{"compound": "VW2Ir3", "space_group": "Pmmm", "method": "r2SCAN", "plasma frequency [eV]": 6.50, "rms Fermi velocity [×10⁵ m/s]": 6.47, "resistivity times mean free path [×10⁻¹⁶ Ω m²]": 8.07, "lowest plasma frequency [eV]": 6.25, "highest plasma frequency [eV]": 6.73, "resistivity times mean free path along best axis [×10⁻¹⁶ Ω m²]": 6.87}
{"compound": "AlIn4Sr2Zn3", "space_group": "P-4m2", "method": "r2SCAN", "plasma frequency [eV]": 5.06, "rms Fermi velocity [×10⁵ m/s]": 8.53, "resistivity times mean free path [×10⁻¹⁶ Ω m²]": 17.3, "lowest plasma frequency [eV]": 3.78, "highest plasma frequency [eV]": 5.59, "resistivity times mean free path along best axis [×10⁻¹⁶ Ω m²]": 14.8}
{"compound": "Bi2CaPd", "space_group": "P4/nmm", "method": "r2SCAN+rVV10", "plasma frequency [eV]": 4.84, "rms Fermi velocity [×10⁵ m/s]": 7.14, "resistivity times mean free path [×10⁻¹⁶ Ω m²]": 17.5, "lowest plasma frequency [eV]": 2.22, "highest plasma frequency [eV]": 5.71, "resistivity times mean free path along best axis [×10⁻¹⁶ Ω m²]": 13.0}
{"compound": "GaIn5Pd6", "space_group": "Cmmm", "method": "r2SCAN", "plasma frequency [eV]": 6.29, "rms Fermi velocity [×10⁵ m/s]": 9.63, "resistivity times mean free path [×10⁻¹⁶ Ω m²]": 12.3, "lowest plasma frequency [eV]": 5.76, "highest plasma frequency [eV]": 6.73, "resistivity times mean free path along best axis [×10⁻¹⁶ Ω m²]": 10.9}
{"compound": "ZrZn8", "space_group": "I4/mmm", "method": "r2SCAN", "plasma frequency [eV]": 5.19, "rms Fermi velocity [×10⁵ m/s]": 6.97, "resistivity times mean free path [×10⁻¹⁶ Ω m²]": 14.0, "lowest plasma frequency [eV]": 4.94, "highest plasma frequency [eV]": 5.64, "resistivity times mean free path along best axis [×10⁻¹⁶ Ω m²]": 13.2}
{"compound": "CaRh4Sr", "space_group": "F-43m", "method": "r2SCAN", "plasma frequency [eV]": 4.65, "rms Fermi velocity [×10⁵ m/s]": 3.49, "resistivity times mean free path [×10⁻¹⁶ Ω m²]": 9.56}
{"compound": "Ir2SnY5", "space_group": "I4/mcm", "method": "r2SCAN", "plasma frequency [eV]": 2.26, "rms Fermi velocity [×10⁵ m/s]": 2.30, "resistivity times mean free path [×10⁻¹⁶ Ω m²]": 24.9, "spin polarisation of current [%]": -15}
{"compound": "Ca2FePt2", "space_group": "Immm", "method": "r2SCAN", "plasma frequency [eV]": 3.80, "rms Fermi velocity [×10⁵ m/s]": 5.08, "resistivity times mean free path [×10⁻¹⁶ Ω m²]": 18.6, "lowest plasma frequency [eV]": 2.43, "highest plasma frequency [eV]": 4.54, "resistivity times mean free path along best axis [×10⁻¹⁶ Ω m²]": 13.6}
{"compound": "AsBNb3", "space_group": "Cmcm", "method": "r2SCAN", "plasma frequency [eV]": 3.75, "rms Fermi velocity [×10⁵ m/s]": 4.18, "resistivity times mean free path [×10⁻¹⁶ Ω m²]": 15.6, "lowest plasma frequency [eV]": 3.50, "highest plasma frequency [eV]": 4.16, "resistivity times mean free path along best axis [×10⁻¹⁶ Ω m²]": 14.0}
{"compound": "BaSrCu2Sb2", "space_group": "P-3m1", "method": "r2SCAN+rVV10", "plasma frequency [eV]": 0.64, "rms Fermi velocity [×10⁵ m/s]": 2.68, "resistivity times mean free path [×10⁻¹⁶ Ω m²]": 400, "lowest plasma frequency [eV]": 0.30, "highest plasma frequency [eV]": 0.76, "resistivity times mean free path along best axis [×10⁻¹⁶ Ω m²]": 290}
{"compound": "MoCrB", "space_group": "Pnma", "method": "r2SCAN", "plasma frequency [eV]": 4.26, "rms Fermi velocity [×10⁵ m/s]": 3.46, "resistivity times mean free path [×10⁻¹⁶ Ω m²]": 10.0, "lowest plasma frequency [eV]": 3.93, "highest plasma frequency [eV]": 4.83, "resistivity times mean free path along best axis [×10⁻¹⁶ Ω m²]": 8.23}
{"compound": "Hf2Na3PaS6", "space_group": "C2/m", "method": "r2SCAN", "plasma frequency [eV]": 1.67, "rms Fermi velocity [×10⁵ m/s]": 2.61, "resistivity times mean free path [×10⁻¹⁶ Ω m²]": 49.6, "lowest plasma frequency [eV]": 0.68, "highest plasma frequency [eV]": 2.10, "resistivity times mean free path along best axis [×10⁻¹⁶ Ω m²]": 33.3}
{"compound": "CaLa3Ir", "space_group": "P21", "method": "r2SCAN", "plasma frequency [eV]": 1.53, "rms Fermi velocity [×10⁵ m/s]": 1.88, "resistivity times mean free path [×10⁻¹⁶ Ω m²]": 42.7, "lowest plasma frequency [eV]": 1.29, "highest plasma frequency [eV]": 1.73, "resistivity times mean free path along best axis [×10⁻¹⁶ Ω m²]": 35.5}
{"compound": "CaYAgZn", "space_group": "P4mm", "method": "r2SCAN", "plasma frequency [eV]": 3.81, "rms Fermi velocity [×10⁵ m/s]": 4.66, "resistivity times mean free path [×10⁻¹⁶ Ω m²]": 16.7, "lowest plasma frequency [eV]": 3.26, "highest plasma frequency [eV]": 4.06, "resistivity times mean free path along best axis [×10⁻¹⁶ Ω m²]": 15.2}
{"compound": "MnRhCuGa", "space_group": "F-43m", "method": "r2SCAN", "plasma frequency [eV]": 4.43, "rms Fermi velocity [×10⁵ m/s]": 5.12, "resistivity times mean free path [×10⁻¹⁶ Ω m²]": 13.4}
{"compound": "FeNi4Pt3", "space_group": "Immm", "method": "r2SCAN", "plasma frequency [eV]": 5.09, "rms Fermi velocity [×10⁵ m/s]": 3.87, "resistivity times mean free path [×10⁻¹⁶ Ω m²]": 10.1, "lowest plasma frequency [eV]": 4.71, "highest plasma frequency [eV]": 5.51, "resistivity times mean free path along best axis [×10⁻¹⁶ Ω m²]": 8.57}